With r2SCAN meta-GGA, we obtain for interstitial Ag in β-Si3N4 (P63/m) (net spin 1 μB at charge -2 and 0 μB at charge -3) (remark: one charge is never the lowest (negative U); such barriers missed their lab check, and real ones can be far lower) a classical barrier for electron capture at charge state -2 (configuration-coordinate diagram) of 0.06 eV and a Marcus barrier for conduction-band electron capture by the -2 charge state of 0.05 eV.